DFT results

## NaScCuAgCl6 (R3)
DFT-PBEsol results
remark: doubtful
directional harmonic mean hole mass ⟨1/mh*⟩⁻¹: 2.937 m₀

## Pb3SnS4 (P4/mmm)
DFT-r2SCAN results
a-axis lattice constant: 4.199 Å
c: 11.87 Å
density: 6.890 g/cc
average nearest-neighbour interatomic distance: 2.941 Å

## ScRuCo2C (P4/mmm), (001) plane strained biaxially by -1%
DFT-HSE06 results
remark: doubtful
average volume per atom: 11.9 Å3/atom

## RbAg2Cl3 (Immm)
DFT (LDA) results
electron effective mass m*: 0.32 m₀